We ran DFT (PBEsol) on the (001) surface of ScPdGa in Pnma (3.7 Å film) and found that its mean density of states in a window of roughly ±0.2 eV centred on EF is 1.218 states/eV per atom.
We ran r2SCAN+SOC on a sheet of TaMoTe4 in Pmn21 (1 layer) and found that its mean density of states in a window of roughly ±0.2 eV centred on EF is 0.297 states/eV per atom.
When a (11-20) slab of ZrV₃C₄ in R-3m (7.5 Å thick film) is calculated with vdW-DF3-opt1, the mean density of states in a window of roughly ±0.2 eV centred on EF is 0.498 states/eV per atom.
We ran hybrid DFT (HSE06) on a (100) slab of Mg₄PdAl in I422 (10.1 Å thick film) (remark: doubtful) and found that its mean density of states in a window of roughly ±0.2 eV centred on EF is 0.367 states/eV per atom.
We ran DFT (PBEsol) on the (001) surface of IrRh8 in I4/mmm (5.7 Å film) and found that its mean density of states in a window of roughly ±0.2 eV centred on EF is 1.513 states/eV per atom.
We ran SG4 on TaRh₄Al₅ in P4/mmm and found that its mean density of states in a window of roughly ±0.2 eV centred on EF is 0.317 states/eV per atom.
We ran AM05 on a (11-20) slab of TiNbC in R3m (7.7 Å thick film) and found that its mean density of states in a window of roughly ±0.2 eV centred on EF is 0.904 states/eV per atom.
When the (101) surface of CrNi4 in I4/m (8.7 Å film) is calculated with optB88-vdW, the mean density of states in a window of roughly ±0.2 eV centred on EF is 1.405 states/eV per atom.